Computed values

Compound, Space group, System, Method, Remark, Result
Hf4MnCu, P4/mmm, "ε_[100] = +1%, uniaxial", GGA-PBEsol, doubtful, density of states within about 0.2 eV of the Fermi level 1.279 states/eV per atom; largest spin moment on one atom 0.365 μB
KBiN2, Fd-3m, -, LDA, -, density of states within about 0.2 eV of the Fermi level 0.910 states/eV per atom
Nb5Ag3, Cmm2, -, MS0, -, density of states within about 0.2 eV of the Fermi level 0.793 states/eV per atom
La4NiPdN4, Cmmm, "+3.6% biaxial strain in the (001) plane, other dimensions held", GGA-PBEsol, -, "density of states within about 0.2 eV of the Fermi level 0.242 states/eV per atom; energy relative to the unstrained cell 37.00 meV/atom; mean in-plane stress, positive in tension 9.005 GPa"
Pt3Pd2Cu, P-3m1, -, vdW-DF3-opt2, -, density of states within about 0.2 eV of the Fermi level 1.549 states/eV per atom
VPtSe2Te2, P3m1, -, PBEsol+SOC, -, "density of states within about 0.2 eV of the Fermi level 0.541 states/eV per atom; largest spin moment on one atom 1.578 μB; largest orbital moment on one atom, in size 0.039 μB"
MnNi6Zn, P4/mmm, -, LDA, -, density of states within about 0.2 eV of the Fermi level 1.387 states/eV per atom; spin polarisation near the Fermi level 11.89 %; largest spin moment on one atom 2.389 μB
Zr2TiS2Se4, P3m1, -, LDA, -, density of states within about 0.2 eV of the Fermi level 0.179 states/eV per atom